According to optB88-vdW//rev-vdW-DF2, cyclo[C(CH2CH3)CH2CH2CH2CH2]* → cyclo[C(CH2CH3)CH2CH2CH2CH]* + H* on Ir(100) (remark: the same calculation in rev-vdW-DF2 missed its lab check) has an activation barrier relative to the adsorbed reactant of 0.26 eV.
At the rev-vdW-DF2 level, RuCl2(CO)3* → RuCl(CO)3* + Cl* on Ru(0001) precovered with 15.7 Zn/nm² (1.02 nm² of surface per periodic cell) (remark: this method missed its lab check on clean surfaces' barriers; it may split as it lands) shows an activation barrier relative to the adsorbed reactant of 0.09 eV.